Crystal; Space group; Theory; Result
Ga₈O₈Pt; Fm3̄m; DFT-r2SCAN; "elastic tensor component C11 352 GPa; elastic tensor component C12 80.6 GPa; elastic tensor component C44 47.9 GPa"
CrGe₂V₅; P4̄m2; DFT-r2SCAN; "plasma frequency 2.46 eV; r.m.s. Fermi speed 1.76 ×10⁵ m/s; figure of merit ρ_0λ 15.5 ×10⁻¹⁶ Ω m²; minimum plasma frequency 2.22 eV; ħω_p (max) 2.57 eV; best-axis ρλ 14.3 ×10⁻¹⁶ Ω m²"
Ba₃SeTe₂; Immm; DFT-HSE06; calculated E_g 2.35 eV
CaNbRh₂; P4/mmm; DFT-r2SCAN; "per-atom electron population of the occupied Nb(4d) states 4.0; niobium 4d band centre (filled states only, Fermi level at zero) -3.43 eV; per-atom electron population of the occupied Rh(4d) states 8.4; rhodium 4d band centre (filled states only, Fermi level at zero) -2.86 eV"